DFT results

When a substitutional Ir atom (Ir_{Ge}) in diamond-cubic Ge is calculated with DD-RSH-CAM, the nearest-neighbor Ir-Ge distance (charge state +1) is 2.39 Å, the Ir displacement from the ideal lattice site, charge state +1 is 0.08 Å, the nearest-neighbor Ir-Ge distance (charge state 0) is 2.37 Å, the Ir displacement from the ideal lattice site, charge state 0 is 0.05 Å, the nearest-neighbor Ir-Ge distance (charge state -1) is 2.32 Å and the Ir displacement from the ideal lattice site, charge state -1 is 0.26 Å.